DFT results

1. MgInAl (Imma): HSE06 (remark: without LO-TO splitting) highest Γ-point phonon frequency 383 cm⁻¹
2. BeCdSe2 (I-42d): r²SCAN (remark: without LO-TO splitting) highest Γ-point phonon frequency 488 cm⁻¹
3. tetragonal Pb5 S1 Se3 Te1 (No. 107), uniaxially strained by -2.25% along [001]: r²SCAN (remark: without LO-TO splitting) highest Γ-point phonon frequency 198 cm⁻¹
4. tetragonal Cu2 La1 Zn2 (No. 139), ε_biax = +3% in the (110) plane: PET-OMAD-S (machine-learned potential) (remark: without LO-TO splitting) highest Γ-point phonon frequency 178 cm⁻¹